Computed values

Crystal & Symmetry & Case & Theory & Result \\
\hline
rhombohedral AgSnTe2 & R-3m, #166 & - & r2SCAN+rVV10 & shear elastic modulus 28 GPa; elastic modulus (E) 72 GPa \\
Nb4WSi3 & I4/mcm & (210) surface & r2SCAN & vacuum work function 4.3 eV \\
ZrSnO3 & Pbam & - & HSE06 & total magnetic moment per atom 0.0 μ_B/atom \\
monoclinic La3HgN & C2/m, #12 & (20-1)-oriented surface & the study of adsorption in HSE06+D4 (starting from r2SCAN's structures) & H adsorption energy (HSE06+D4) -1.02 eV \\